Computed values

Task: estimate the PBEsol on r2SCAN geometries result for an extra Ag atom in amorphous SiO2 (Fermi level at mid-gap) (remark: not checked against measurements; a learned potential made the glass).
Answer: thermodynamically stable charge state 1 e

Task: estimate the PBEsol on r2SCAN geometries result for one La atom inserted into an a-C:H network containing 36% hydrogen (εF = Eg/2, referenced to the VBM) (remark: not checked against measurements; the glass is a bond-switching model; no lower charge was tried).
Answer: thermodynamically stable charge state 0.00 e

Q: What does DD-PBE0 on r2SCAN geometries give for an Al atom inserted into amorphous MgSiO3 (εF = Eg/2, referenced to the VBM) (remark: not checked against measurements; a learned potential made the glass)?
A: The thermodynamically stable charge state is 3 e.

Q: What does DD-PBE0 on r2SCAN geometries give for one Bi interstitial in carbon-doped oxide (SiCOH) with one in four bridges being CH2 (εF = Eg/2, referenced to the VBM) (remark: not checked against measurements; the glass is a bond-switching model)?
A: The thermodynamically stable charge state is 0.00 e.

Q: What does PBEsol on r2SCAN geometries give for an extra La atom in amorphous Ta2O5 (Fermi level at mid-gap) (remark: not checked against measurements; a learned potential made the glass)?
A: The thermodynamically stable charge state is 3 e.

Q: What does DD-PBE0 on r2SCAN geometries give for an extra Na atom in amorphous SiO2 with one OH group to six Si (Fermi level at mid-gap) (remark: not checked against measurements; the glass is a bond-switching model)?
A: The thermodynamically stable charge state is 1 e.

Q: What does DD-PBE0 on r2SCAN geometries give for an Ag atom inserted into amorphous As2Se3 (εF = Eg/2, referenced to the VBM) (remark: the same calculation in r2SCAN missed its lab check; a learned potential made the glass; no lower charge was tried; the guest binds to a flaw of the glass in some cells)?
A: The thermodynamically stable charge state is -1 e.

Q: What does DD-PBE0 on r2SCAN geometries give for an Fe atom inserted into amorphous SiO2 (εF = Eg/2, referenced to the VBM) (remark: not checked against measurements; a learned potential made the glass)?
A: The thermodynamically stable charge state is 2 e.